Simulation summary

Within DFT-PBEsol, SnZnTe2 in No. 115 is found to have an atomic volume of 35.1 Å³ per atom.